Calculated properties

crystal & symmetry & case & theory & PBEsol-BTE average phonon linewidth normalized by frequency at 300 K [%] & ratio of off-diagonal to total phonon thermal conductivity at 300 K in a PBEsol BTE calculation [%] \\
\hline
Cs$_2$MnTe$_2$ & Ibam & temperature: 300 & Boltzmann equation in PBEsol & 3.67 & 12.86 \\
YCrB$_4$ & Pbam & temperature: 300 & Boltzmann equation in PBEsol & 0.31 & 0.48 \\
Ba$_3$Ta$_4$O$_{12}$ & Im$\bar{3}$m & temperature: 300 & Boltzmann equation in PBEsol & 1.22 & 5.41 \\
MgPdTe & F$\bar{4}$3m & temperature: 300 & Boltzmann equation in PBEsol & 1.75 & 1.47 \\